harmonic transition-state theory on RPBE//rev-vdW-DF2 predicts that the reaction Ni(tmeda)Cl2* + AlCl3* → Ni(tmeda)Cl* + AlCl4* on Al/Ni-terminated NiAl(110) (tmeda: tetramethylethylenediamine) (remark: the path may rise further; only an estimate, as no saddle converged; further bonds break past the saddle) has a log10 k_b (s⁻¹ per site, unit coverages) at 300 °C of 1.5.

r2SCAN+rVV10 gives the etch step *AlCl + HCl(g) → *AlCl-Cl + H (on 1 Cl) (HCl splitting its H-Cl bond) on chlorinated α-Al₂O₃(0001) surface with 5.1 terminal Cl/nm² and 5.1 bridging OH/nm² (1.37 nm² surface cell) a Al-Cl distance at the transition state (a bond that the reaction forms) of 2.38 Å, a scissile Cl–H bond length in the transition structure of 1.50 angstrom and a TS imag. freq. (lower limit) of 225 cm-1.

ωB97M-V predicts that the gas-phase reaction WF5 + NH3 → WF4(NH2) + HF (remark: not checked against measurements; the reactants first form a complex; the barrier from the reactants' complex may be much higher) has an enthalpy of activation at 298 K (one step, relative to separated reactants) of -12.8 kJ mol⁻¹, a single-step Gibbs energy of the transition state relative to separated reactants at 298 K and 1 bar of 37 kJ mol⁻¹, a single-step Gibbs energy of the transition state relative to separated reactants at 500 K and 1 bar of 70 kJ mol⁻¹, a single-step Gibbs energy of the transition state relative to separated reactants at 700 K and 1 bar of 102 kJ mol⁻¹ and an Eyring activation entropy of one step at 298 K and 1 bar, with separated reactants as reference of -166 J/(mol K).

B2GP-PLYP-D3(BJ)//ωB97X-D3(BJ) gives H atom elimination from SiH(SiH₃)₂ upon gas-phase electron capture to leave the Si(SiH₃)₂⁻ anion (remark: not checked against measurements) a 0 K thermochemical limit for the reaction of 1.08 eV.

ωB97M-V//r2SCAN+rVV10 gives AlEt3 adsorbed on a free monolayer of MoS2, with one top S in 16 missing (not dissociated, surface concentration 0.72E14 cm-2) (remark: not checked against measurements; counts from the monomer, though the vapour can be largely dimers) a binding energy to the surface (negative if bound) of -0.93 eV.

DFT-r2SCAN gives amorphous silicon oxycarbide with 9% C and without H, containing one interstitial Ga atom (ensemble mean over amorphous models, lowest-energy site in each) (remark: not checked against measurements; the glass is a bond-switching model; charge or spin leaves the guest in some cells) a (2+/+) level relative to the valence band maximum of 0.36 eV.

r2SCAN + a Boltzmann size-effect model predicts that C11b MoSi₂ ((101) surface orientation, in-plane transport direction orthogonal to [010], no grain boundaries, purely diffuse surface scattering) (remark: not checked against measurements; its bulk resistivity comes from a calculation that missed its lab check) has a resistivity of a 5 nm wide square wire at 295 K of 93.0 μΩ-cm, a resistivity of a 10 nm wide square wire at 295 K of 54.3 μΩ-cm and a resistivity of a 20 nm wide square wire at 295 K of 33.9 μΩ-cm.

ωB97M-V//ωB97X-D3(BJ) predicts that Zr(SH)(g) dissociating to Zr(g) and SH(g) (remark: not checked against measurements; a ground state's spin is unsure; an atom's spin-orbit lowering may be too small; the neutral has a lower form) has a BDE at 0 K of 3.41 eV.

r2SCAN+rVV10//rev-vdW-DF2 predicts that the reaction AlH3Cl* → AlH3* + Cl* on Al-terminated RuAl(100) (remark: the same calculation in rev-vdW-DF2 missed its lab check) has a reaction barrier measured from the adsorbed reactant of 0.76 eV.

transition-state theory on optB88-vdW//r2SCAN+rVV10 gives tetrakis(dimethylamido)hafnium adsorbed on a full inhibitor layer of C6H6 (bound by C6H6 → C6H6*; 2.5 per nm²), less one molecule per cell, on clean Ru(0001) surface (1.57 nm² surface unit cell, gas-phase pressure of 10 Pa) (remark: not checked against measurements; the inhibitors move aside, over an unknown barrier; with estimated vibrations) a log10 θ_mol,eq (fractional, non-reactive) at 250 °C of -9.4.

rev-vdW-DF2 gives adsorbed Ti(N(CH₃)₂) on TiN(100) with mixed N/Ti termination (remark: this method missed its lab check) a formation energy relative to Ti(s), CH₄(g), NH₃(g) and H₂(g) of 2.20 eV.

DD-PBE0 on HSE06 geometries predicts that Ge on Si's site next to a vacancy of C in 4H-SiC (P63mc) (4H polytype, charge -1, spin 1/2, on the hexagonal site of C and the hexagonal site of Si, about C1 symmetry, nucleus: Si with 3 C at 1.88 to 1.91 Å, with the most spin) has a site spin magnetisation (Voronoi-cell integration) of 0.355 electrons.

r2SCAN-D4//ωB97X-D3(BJ) gives the gas-phase dissociative ionization e⁻ + ScMe2(OH) → ScMe(OH)⁺ + CH3 + 2 e⁻ (remark: not checked against measurements) a 0 K thermochemical limit for the reaction of 8.63 eV.

ωB97M-V//r2SCAN+rVV10 gives the etch step Cl2(g) → Cl (on 1 Hf and 1 O) + Cl (on 1 Hf) (Cl2 breaking its Cl-Cl bond) on HfO₂(1̄11) (monoclinic phase, bare surface) (1.31 nm² surface cell) (remark: not checked against measurements; a higher saddle may lie on the way; the saddle covers only a later part of the step) an E_a from the adsorbed state of 0.18 eV and an energy of the TS referenced to the separated reactants of -0.32 eV.

scalar-relativistic r2SCAN gives the silver–rhenium neutral-atom pair in isolation (classical trajectories on the repulsive branch of the lowest potential curve found, Re impinging on stationary Ag, laboratory impact energy) (remark: not checked against measurements) a −(1/N)(dE/dx)_n at E = 273 eV of 656 eV Å², a −(1/N)(dE/dx)_n at E = 818 eV of 1290 eV Å², a −(1/N)(dE/dx)_n at E = 2726 eV of 2550 eV Å² and a −(1/N)(dE/dx)_n at E = 8179 eV of 4340 eV Å².

r2SCAN+rVV10 predicts that a top Si atom (originally bonded to 4 O) carrying 4 OCH3 (the surface has 4 H on its O atoms) on amorphous SiO2 with 1.4 free OH per nm² (1.45 nm² cell) (remark: another bridge of the slab opens too; one patch of a glass that a learned potential made; the site is in a strained three-membered ring; the surface is metastable, as it has a lower form) has a Bader charge of the Si atom of 3.32 e, a summed ligand Bader charge of -3.27 e, an outward displacement of the Si atom of 1.33 angstrom and a number of bonds still linking the Si atom to the surface of 0.0.

r2SCAN-D4/SMD//B3LYP-D4 predicts that the aqueous cleavage of the Si-H bond of SiH3-H by water (3 further explicit waters, in pure water, direct path with no adduct) (remark: this method missed its lab check) has a Gibbs free energy of the reactant complex relative to the separated reactants at 25 °C of 16.5 kJ mol⁻¹, a free energy barrier measured from the isolated reactants at 25 °C for forming Si–O and breaking Si–H with 4 H transfers of 110.5 kJ mol⁻¹ and a relative free energy of the product complex (PC) at 25 °C, with the sum of the isolated reactants set to zero of -45.3 kJ mol⁻¹.

harmonic transition-state theory on RPBE//rev-vdW-DF2 gives CHCHCHCC(ads) → CCHCHCC(ads) + H(ads) on the Mo(111) surface a decadic logarithm of the forward rate coefficient in s⁻¹ at 200 °C of 7.3, a decadic logarithm of the forward rate coefficient in s⁻¹ at 300 °C of 8.4, a decadic logarithm of the forward rate coefficient in s⁻¹ at 400 °C of 9.1 and a log10 k_b (s⁻¹ per site, unit coverages) at 300 °C of 7.5.

ωB97X-D3(BJ) predicts that the bimolecular oxidative-addition reaction between Co(CO)₂(NO)(g) and Si₂H₆(g) producing Co(SiH₃)₂(CO)₂(NO)(g) (remark: spin-contaminated) has a relative entropy ΔS of the singlet TS in step 2 of 2 at 298 K and 1 bar (separated reactants as zero) of -186.4 J/(mol K) and a ZPE correction to the TS enthalpy relative to the isolated reactants (singlet surface, step 2 of 2) of 12.9 kJ mol⁻¹.

DFT-HSE06 predicts that Sb on Si's site next to Zn on Si's site in diamond cubic Si (Fd-3m) (charge 0, spin 1/2, about Cs symmetry, nucleus: Zn with 3 Si at 2.32 to 2.40 Å and 1 Sb at 2.57 Å, part of the defect, 2.39 Å from the atom with the most spin) (remark: probably depends on the cell's size; the isotropic part lacks core polarization) has a ⁶⁷Zn HFC tensor eigenvalue of least magnitude of 0.79 MHz, an intermediate-magnitude principal value of the ⁶⁷Zn hyperfine tensor of -30.3 MHz and a ⁶⁷Zn HFC tensor eigenvalue of greatest magnitude of -33.1 MHz.

r2SCAN + Boltzmann transport with a constant mean free path predicts that Ni₂CaP₂ (I4/mmm) (crystal structure from r2SCAN) (remark: this method missed its lab check; the bands' parts of the mean Hall coefficient nearly cancel, so unequal scattering could change even its sign) has an ordinary Hall coefficient for B ∥ a and ω_cτ ≪ 1 at 295 K (R_H < 0 for electrons) of -0.407 ×10⁻¹⁰ m³/C, a low-field ordinary R_H (295 K, H ∥ c) of 0.020 ×10⁻¹⁰ m³/C and an ordinary Hall effect (OHE) coefficient averaged over orientations at 295 K (weak field, negative for electrons) of -0.265 ×10⁻¹⁰ m³/C.

r2SCAN ΔSCF predicts that a complex of phosphorus replacing silicon and hydrogen in an interstitial position (P_Si–Hᵢ) in β-Si₃N₄ (charge 0, atom: N with 1 H at 1.01 Å and 2 Si at 1.69 Å, 1.0 Å from the defect) (remark: such values missed their lab check) has a N 1s core-level shift relative to the same site in the perfect crystal of -0.13 eV, a N 1s XPS chemical shift vs. the mean of all nitrogen sites in the defect-free crystal of -0.43 eV, a N 1s BE shift due to initial-state effects, relative to the same lattice site in the pristine bulk of -0.44 eV and a final-state relaxation contribution to the N 1s BE shift from the perfect-lattice value at the same site of 0.31 eV.

r2SCAN + Boltzmann transport with a constant mean free path gives InLa₂Ge₂ (P4/mbm) (crystal structure from r2SCAN) (remark: this method missed its lab check; the mean Hall coefficient's sign depends on the scattering that is assumed; so anisotropic that a polycrystal's value can lie far from the mean) an ordinary Hall coefficient for B ∥ a and ω_cτ ≪ 1 at 295 K (R_H < 0 for electrons) of -1.81 ×10⁻¹⁰ m³/C, a low-field ordinary R_H (295 K, H ∥ c) of 7.06 ×10⁻¹⁰ m³/C and an ordinary Hall effect (OHE) coefficient averaged over orientations at 295 K (weak field, negative for electrons) of 1.14 ×10⁻¹⁰ m³/C.

a collision-limit estimate on ωB97M(2)//PBE0-D3(BJ) gives the gas-phase reaction In(OtBu)3 → In(OtBu)2 + OtBu (remark: not checked against measurements) a log10 of an upper bound on the high-pressure rate constant in s⁻¹ at 200 °C of -14.4, a log10 of an upper bound on the high-pressure rate constant in s⁻¹ at 300 °C of -8.2 and a log10 of an upper bound on the high-pressure rate constant in s⁻¹ at 400 °C of -3.9.

r2SCAN+rVV10 gives Mg/Zr co-substituted wurtzite AlN with cation-site fractions of 8.33% Mg and 8.33% Zr ((0001) growth plane, 0% biaxial strain, disorder represented by a single quasi-random Al₄₀Mg₄Zr₄N₄₈ supercell) (remark: this method missed its lab check) an ε∞ (E ⊥ c) of 4.57 and a high-frequency dielectric constant parallel to the c axis of 4.82.

PBE0-D3(BJ)//ωB97X-D3(BJ) predicts that the gas-phase dissociative electron attachment e⁻ + EtSH → CH3CHSH + H⁻ (parent molecule: ethanethiol) (remark: not checked against measurements) has a 0 K thermochemical limit for the reaction of 3.20 eV.

HSE06 (partly with r2SCAN force constants) + T-matrix and Boltzmann transport gives carbon replacing beryllium (C_Be) in wurtzite BeO (P6₃mc) (charge state +2, free-carrier scattering neglected, defect concentration 1 × 10²⁰ cm⁻³, directionally averaged) (remark: the same calculation in r2SCAN missed its lab check on dopants that give free carriers; the defect's scattering is probably a little low) a κ_lat at 300 K with the defect modeled as a pure force-constant perturbation of 191 W/mK.

DFT-r2SCAN gives the 99 O atoms in amorphous In-Ga-Zn oxide (In:Ga:Zn = 1:2:1) (defect-free, quenched sample 2) (remark: not checked against measurements; a learned potential made the glass) a mean initial-state O 1s core-level shift (CLS) of the 13 sites with 2 Ga and 1 Zn nearest neighbours, relative to the mean binding energy of all O sites of 0.05 eV, a mean initial-state O 1s core-level shift (CLS) of the 4 sites with 2 Ga and 2 Zn nearest neighbours, relative to the mean binding energy of all O sites of 0.18 eV, an average initial-state chemical shift in O 1s binding energy for the 8 sites that are 3-fold coordinated by gallium, referenced to the mean over all oxygen sites of 0.21 eV, a mean initial-state O 1s core-level shift (CLS) of the 12 sites with 2 In and 1 Ga nearest neighbours, relative to the mean binding energy of all O sites of -0.02 eV, a mean initial-state O 1s core-level shift (CLS) of the 4 sites with 2 In and 2 Ga nearest neighbours, relative to the mean binding energy of all O sites of -0.02 eV and a mean initial-state O 1s BE shift from the all-site mean for the 8 sites with 2 In, 1 Ga and 1 Zn nearest neighbours of 0.10 eV.

r2SCAN + T-matrix and Boltzmann transport predicts that phosphorus replacing gallium (P_Ga) in beta-Ga₂O₃ (Ga tetrahedral site, q = +2, defect density 1e20 cm⁻³, without phonon–carrier scattering) (remark: this method missed its lab check on dopants that give free carriers) has a mode-averaged phonon scattering rate at 1.5 THz due solely to defect-induced mass disorder of 0.12 ns⁻¹, a mode-averaged phonon scattering rate at 2 THz due solely to defect-induced mass disorder of 0.43 ns⁻¹, a mode-averaged phonon scattering rate at 3 THz due solely to defect-induced mass disorder of 2.1 ns⁻¹, a mode-averaged phonon scattering rate at 4 THz due solely to defect-induced mass disorder of 11 ns⁻¹ and a mode-averaged phonon scattering rate at 6 THz due solely to defect-induced mass disorder of 28 ns⁻¹.

optB88-vdW//rev-vdW-DF2 predicts that CHCCHCHC(ads) → CCHCHC(ads) + CH(ads) on Ir(111) (remark: the same calculation in rev-vdW-DF2 missed its lab check; no saddle, as the path falls straight to the products) has a proposed-path barrier height above the adsorbed initial state of 0.99 eV.

DFT-r2SCAN gives an O atom (bonded to 1 In and 2 Ga; 3.99 Å from the defect) at an O vacancy (charge +2; the missing O was bonded to 3 Ga; nearest metals Ga at 2.1 Å, Ga at 2.6 Å, Ga at 2.7 Å, Ga at 3.1 Å and Ga at 3.4 Å) in amorphous In-Ga-O with In:Ga = 1:5 (remark: such values missed their lab check; a learned potential made the glass; includes a lasting rearrangement of the glass; the sign means little, as η is near 1) a ¹⁷O quadrupole coupling constant (C_Q) of -2.44 MHz and a quadrupole asymmetry parameter η of 0.93.

scalar-relativistic r2SCAN predicts that the iridium–gold neutral-atom pair in isolation (classical trajectories on the repulsive branch of the lowest potential curve found, Au impinging on stationary Ir, laboratory impact energy) (remark: not checked against measurements) has a −(1/N)(dE/dx)_n at E = 202 eV of 569 eV Å², a −(1/N)(dE/dx)_n at E = 607 eV of 1150 eV Å², a −(1/N)(dE/dx)_n at E = 2025 eV of 2310 eV Å² and a −(1/N)(dE/dx)_n at E = 6074 eV of 4060 eV Å².